According to r2SCAN meta-GGA, Sr₂CaPdPt₆B₂ in R-3m has a nearest-neighbour Pt–B distance of 2.17 Å, a nearest-neighbour Pd–Pt distance of 2.86 Å, a nearest-neighbour Ca–Pt distance of 3.15 Å and a nearest-neighbour Sr–Pd distance of 3.25 Å.
At the r2SCAN meta-GGA level, NaGd₂F₇ in R-3m shows a nearest-neighbour Gd–F distance of 2.16 Å and a nearest-neighbour Na–F distance of 2.49 Å.
According to r2SCAN meta-GGA, SrPd4Sn4 in I4/m has a nearest-neighbour Pd–Sn distance of 2.62 Å and a nearest-neighbour Sr–Pd distance of 3.35 Å.
According to r2SCAN meta-GGA, CaPtCuAl₅ in Imm2 has a nearest-neighbour Cu–Al distance of 2.36 Å, a nearest-neighbour Pt–Al distance of 2.42 Å and a nearest-neighbour Ca–Cu distance of 3.13 Å.
At the r2SCAN meta-GGA level, LaTiSe₃ in Pnma shows a nearest-neighbour Ti–Se distance of 2.52 Å and a nearest-neighbour La–Se distance of 3.07 Å.
According to r2SCAN meta-GGA, ZnV₂O₆ in P-1 has a nearest-neighbour V–O distance of 1.60 Å and a nearest-neighbour Zn–O distance of 2.01 Å.
At the r2SCAN meta-GGA level, Hf₂SnC in R-3m shows a nearest-neighbour Hf–C distance of 2.28 Å and a nearest-neighbour Hf–Sn distance of 3.09 Å.
At the r²SCAN+rVV10 level, Cs₂WS₄ in Pnma shows a nearest-neighbour W–S distance of 2.19 Å and a nearest-neighbour Cs–S distance of 3.44 Å.
According to r2SCAN meta-GGA, cubic Laves phase UMn₂ has a minimum Mn–Mn interatomic distance of 2.59 Å and a nearest-neighbour U–Mn distance of 3.03 Å.
According to r2SCAN meta-GGA, Sr₂GdOsO₆ in C2/m has a nearest-neighbour Os–O distance of 1.97 Å, a nearest-neighbour Gd–O distance of 2.25 Å and a nearest-neighbour Sr–O distance of 2.53 Å.
At the r²SCAN+rVV10 level, C₁₆H₁₁BrO₂ in P-1 shows a nearest-neighbour C–H distance of 1.08 Å, a nearest-neighbour C–O distance of 1.21 Å, a minimum C–C interatomic distance of 1.34 Å and a nearest-neighbour C–Br distance of 1.90 Å.
According to r2SCAN meta-GGA, Sr2OsO5(OH) in P1 has a nearest-neighbour O–H distance of 0.97 Å, a nearest-neighbour Os–O distance of 1.79 Å and a nearest-neighbour Sr–O distance of 2.45 Å.
At the r2SCAN meta-GGA level, Nd₃Ru₄Ge₁₃ in Pm-3n shows a nearest-neighbour Ru–Ge distance of 2.49 Å, a minimum Ge–Ge interatomic distance of 2.66 Å and a nearest-neighbour Nd–Ru distance of 3.21 Å.
At the r2SCAN meta-GGA level, Ba₂Zn₃Al in Cm shows a nearest-neighbour Zn–Al distance of 2.60 Å, a minimum Zn–Zn interatomic distance of 2.63 Å and a nearest-neighbour Ba–Zn distance of 3.40 Å.
At the r2SCAN meta-GGA level, Ni₃IrCu₂ in Fddd shows a nearest-neighbour Ni–Cu distance of 2.49 Å and a nearest-neighbour Ni–Ir distance of 2.53 Å.
At the r²SCAN+rVV10 level, Cu₂(SeH)Se in C2/m shows a nearest-neighbour H–Se distance of 1.47 Å and a nearest-neighbour Cu–Se distance of 2.38 Å.
At the r2SCAN meta-GGA level, Mg₁₄HfAl in Amm2 shows a nearest-neighbour Mg–Al distance of 3.05 Å, a minimum Mg–Mg interatomic distance of 3.05 Å and a nearest-neighbour Mg–Hf distance of 3.08 Å.
At the r²SCAN+U level, SrNiF4 in P21/c shows a nearest-neighbour Ni–F distance of 1.98 Å and a nearest-neighbour Sr–F distance of 2.39 Å.
At the r²SCAN+U level, Sr₂V₃O₉ in P2₁/c shows a nearest-neighbour V–O distance of 1.65 Å and a nearest-neighbour Sr–O distance of 2.54 Å.
According to r2SCAN meta-GGA, ScPd₆Pt in P4/mmm has a minimum Pd–Pd interatomic distance of 2.75 Å, a nearest-neighbour Pd–Pt distance of 2.76 Å and a nearest-neighbour Sc–Pd distance of 2.76 Å.
At the r2SCAN meta-GGA level, Fe₃NiN in Pm-3m shows a nearest-neighbour Fe–N distance of 1.88 Å and a nearest-neighbour Fe–Ni distance of 2.66 Å.
At the r2SCAN meta-GGA level, Li₄HP₅O₁₅ in P-1 shows a nearest-neighbour H–O distance of 1.05 Å, a nearest-neighbour P–O distance of 1.48 Å and a nearest-neighbour Li–O distance of 1.89 Å.
According to r2SCAN meta-GGA, Hf₃TaB₄ in Pm has a minimum B–B interatomic distance of 1.88 Å, a nearest-neighbour Ta–B distance of 2.43 Å and a nearest-neighbour Hf–B distance of 2.46 Å.
At the r2SCAN meta-GGA level, La2HfN2Te2 in I4/mmm shows a nearest-neighbour Hf–N distance of 2.16 Å, a nearest-neighbour La–N distance of 2.76 Å and a nearest-neighbour Hf–Te distance of 3.00 Å.